DFT results

At the MACE-MPA-0 (machine-learned potential) level, monoclinic ordered In0.375Ga0.625N (space group Pm) (+0.5% biaxial strain in the (001) plane) shows a volume of 13.2 Å³/atom.

At the PBEsol level, rhombohedral Ge13Si (space group R3m) (-3% biaxial strain in the (10-10) plane) shows a computed band gap of 0.00 eV.

At the rVV10 level, tetragonal Cu2CdSiO4 (space group P4mm) shows a density of states within about 0.2 eV of the Fermi level of 0.503 states/eV per atom.

At the PBE level, monoclinic ordered KTa0.5Nb0.5O3 (space group Pm) (-4.5% biaxial strain in the (001) plane, other dimensions held) (remark: doubtful) shows a hole mass (harmonic mean over directions) of 1.354 m_e.

At the r2SCAN level, monoclinic In2Al2S5O (space group C2) (+1% uniaxial strain along [100]) shows a mean electron effective mass of 0.18 m_e.

At the PBE+D3 level, Bi2IBr (space group Cm) (+3% shear strain between [100] and [010]) shows a mean electron effective mass of 0.28 m_e.

According to revPBE+D3(BJ), tetragonal ordered Mg0.75Zn0.25O (space group P4/mmm) (-4.5% uniaxial strain along [001]) has a computed band gap of 3.22 eV.

At the PET-OMAD-S (machine-learned potential) level, In3PSb2 (space group I4/mmm) (-0.8% uniaxial strain along [001]) shows an energy relative to the unstrained cell of 0.463 meV/atom and a uniaxial stress, positive in tension of -0.772 GPa.

According to HSE06, KInP2S7 (space group C2) has a computed smallest direct gap of 3.009 eV.

According to LAK, monoclinic ordered Sn0.75Si0.25O2 (space group C2/m) (+1% biaxial strain in the (001) plane, other dimensions held) has a computed band gap of 2.22 eV.

According to PET-OMat-S (machine-learned potential), monoclinic ordered Sc0.5In0.25Al0.25N (space group C2/m) (+2.4% uniaxial strain along [100], other dimensions held) (remark: without LO-TO splitting) has a highest zone-center phonon frequency of 617 cm-1.

According to PET-MAD-S 1.6 (machine-learned potential), orthorhombic Co3NiSi8 (space group Cmmm) (+0.5% biaxial strain in the (001) plane) has an energy relative to the unstrained cell of 0.570 meV/atom and a mean in-plane stress, positive in tension of 1.437 GPa.